compound, space group, case, theory, result, measured
CLu5Si3, P63/mcm, -, DFT (r2SCAN), calculated density 8.94 g cm⁻³; formation energy ΔE_cp relative to the most competing phases 29 meV/atom; cohesive energy 5.53 eV atom⁻¹; D(E_F) 0.59 per eV per atom, -
YCu4Ag, F-43m, -, DFT (r2SCAN), calculated density 8.41 g cm⁻³; formation energy ΔE_cp relative to the most competing phases -31 meV/atom; cohesive energy 3.98 eV atom⁻¹; D(E_F) 0.59 per eV per atom, -
AlAs3Ca2Pt7, I-4m2, -, DFT (r2SCAN), calculated density 12.10 g cm⁻³; formation energy ΔE_cp relative to the most competing phases 24 meV/atom; cohesive energy 5.17 eV atom⁻¹; D(E_F) 0.31 per eV per atom, -
Ga11Nb18V, C2, -, DFT (PBEsol), calculated density 8.38 g cm⁻³; formation energy ΔE_cp relative to the most competing phases 52 meV/atom; D(E_F) 0.48 per eV per atom, -
CoSb2Sc6, P-62m, -, r²SCAN+rVV10, calculated density 4.87 g cm⁻³; formation energy ΔE_cp relative to the most competing phases 12 meV/atom; cohesive energy 4.65 eV atom⁻¹; D(E_F) 0.59 per eV per atom, -
Ti15NbS32, R-3m, -, r²SCANh, calculated density 3.23 g cm⁻³; formation energy ΔE_cp relative to the most competing phases 21 meV/atom, -
CdSe, Fm-3m, no spin, r²SCAN+rVV10, calculated density 7.03 g cm⁻³; cohesive energy 2.68 eV atom⁻¹; D(E_F) 0.043 per eV per atom, "CdSe (P63mc): cohesive energy 2.51 eV per atom (heats of formation); CdSe (hexagonal, P63mc): density 5.68 g/cm³ (single crystal, 293 K)"
As5BO20Pb6, P-4, -, DFT (r2SCAN), calculated density 6.36 g cm⁻³; formation energy ΔE_cp relative to the most competing phases -3 meV/atom; cohesive energy 4.48 eV atom⁻¹, "Pb6(AsO4)(B(AsO4)4) (phase not stated): density 6.476 g/cm³ (single crystal, X-ray density)"
O6Sr2TeZn, C2/m, -, DFT (r2SCAN), calculated density 6.13 g cm⁻³; formation energy ΔE_cp relative to the most competing phases 6 meV/atom; cohesive energy 4.67 eV atom⁻¹, -
Hf2SbSc, Cmcm, -, DFT (r2SCAN), calculated density 9.48 g cm⁻³; formation energy ΔE_cp relative to the most competing phases -35 meV/atom; cohesive energy 5.45 eV atom⁻¹; D(E_F) 0.75 per eV per atom, -
Cs2O13V5, I4mm, -, r²SCAN+U+rVV10, calculated density 3.55 g cm⁻³; formation energy ΔE_cp relative to the most competing phases 13 meV/atom, density 3.39 g/cm³ (tetragonal)
YCrB4, Pbam, -, DFT (r2SCAN), calculated density 5.18 g cm⁻³; formation energy ΔE_cp relative to the most competing phases -113 meV/atom; cohesive energy 6.10 eV atom⁻¹; D(E_F) 0.04 per eV per atom, density 5.14 g/cm³ (YCrB4 type)
Ba(C3H2O3N3)2·2H2O, P-1, -, r²SCAN+rVV10, calculated density 2.58 g cm⁻³; formation energy ΔE_cp relative to the most competing phases 9 meV/atom; cohesive energy 5.07 eV atom⁻¹, -
GdSb2, Cmce, -, r²SCAN+rVV10, calculated density 7.95 g cm⁻³; formation energy ΔE_cp relative to the most competing phases 14 meV/atom; cohesive energy 4.18 eV atom⁻¹; D(E_F) 0.25 per eV per atom, -
FeO3Sc, Pnma, -, DFT (r2SCAN), calculated density 4.83 g cm⁻³; formation energy ΔE_cp relative to the most competing phases 55 meV/atom; cohesive energy 6.16 eV atom⁻¹, -
Ca2ZnN, Cmcm, -, DFT (r2SCAN), calculated density 3.25 g cm⁻³; formation energy ΔE_cp relative to the most competing phases 62 meV/atom; cohesive energy 3.27 eV atom⁻¹; D(E_F) 0.35 per eV per atom, -
CuPPtSe2, Cmc21, -, DFT (r2SCAN), calculated density 8.03 g cm⁻³; formation energy ΔE_cp relative to the most competing phases 20 meV/atom; cohesive energy 4.04 eV atom⁻¹; D(E_F) 0.08 per eV per atom, -
AsGaY2, Cmcm, -, r²SCAN+rVV10, calculated density 5.51 g cm⁻³; formation energy ΔE_cp relative to the most competing phases 16 meV/atom; cohesive energy 4.98 eV atom⁻¹; D(E_F) 0.39 per eV per atom, -
ordered Mg0.5Zn0.5O, Pmc21, -, r²SCAN+rVV10, calculated density 4.31 g cm⁻³; formation energy ΔE_cp relative to the most competing phases 63 meV/atom; cohesive energy 4.58 eV atom⁻¹, -
Ca8Fe8La8O48SiSn7, P1, -, r²SCAN+U, calculated density 5.95 g cm⁻³; formation energy ΔE_cp relative to the most competing phases 48 meV/atom, -
carlinite (STl2), -, -, r²SCAN+rVV10, calculated density 8.46 g cm⁻³; formation energy ΔE_cp relative to the most competing phases -85 meV/atom; cohesive energy 3.01 eV atom⁻¹, density 8.39 g/cm³ (carlinite); STl2 (R-3): cohesive energy 2.52 eV per atom (heats of formation)
CuErNi, Imma, -, DFT (r2SCAN), calculated density 10.42 g cm⁻³; formation energy ΔE_cp relative to the most competing phases 50 meV/atom; D(E_F) 0.53 per eV per atom, -
LiNbO2, P63/mmc, -, DFT (r2SCAN), calculated density 5.75 g cm⁻³; formation energy ΔE_cp relative to the most competing phases -116 meV/atom; cohesive energy 6.03 eV atom⁻¹, -
Al3AsGa28O48, P1, -, r²SCANh, calculated density 5.74 g cm⁻³; formation energy ΔE_cp relative to the most competing phases 27 meV/atom, -
BaZn11, I41/amd, -, DFT (r2SCAN), calculated density 7.19 g cm⁻³; formation energy ΔE_cp relative to the most competing phases 29 meV/atom; cohesive energy 1.71 eV atom⁻¹; D(E_F) 0.18 per eV per atom, -
CoCrGe, P63/mmc, -, DFT (r2SCAN), calculated density 8.14 g cm⁻³; formation energy ΔE_cp relative to the most competing phases 41 meV/atom; cohesive energy 4.11 eV atom⁻¹; D(E_F) 0.73 per eV per atom, -
Ag2C3S3, P-1, -, DFT (r2SCAN), calculated density 4.13 g cm⁻³; formation energy ΔE_cp relative to the most competing phases 172 meV/atom; cohesive energy 4.56 eV atom⁻¹; D(E_F) 0.08 per eV per atom, -
La2N, R-3m, -, optB86b-vdW, calculated density 6.31 g cm⁻³; formation energy ΔE_cp relative to the most competing phases 45 meV/atom; D(E_F) 1.14 per eV per atom, -
zinc-blende MgTe, -, -, DFT (r2SCAN), calculated density 3.73 g cm⁻³; formation energy ΔE_cp relative to the most competing phases -524 meV/atom; cohesive energy 3.05 eV atom⁻¹, "MgTe (phase not stated): cohesive energy 571 kJ/mol (heats of formation); MgTe (wurtzite, P63mc): density 3.85 g/cm³"
CsEuMo2O8, Pccm, -, DFT (r2SCAN), calculated density 5.08 g cm⁻³; formation energy ΔE_cp relative to the most competing phases -35 meV/atom; cohesive energy 5.56 eV atom⁻¹, -
Sm2O3, P-3m1, -, DFT (r2SCAN), calculated density 7.89 g cm⁻³; formation energy ΔE_cp relative to the most competing phases 17 meV/atom, "Sm2O3 (monoclinic, C2/m): density 7.43 g/cm³"
Cd31WSe32, Pm-3m, -, DFT (r2SCAN), calculated density 7.01 g cm⁻³; formation energy ΔE_cp relative to the most competing phases 122 meV/atom; cohesive energy 2.54 eV atom⁻¹; D(E_F) 0.05 per eV per atom, -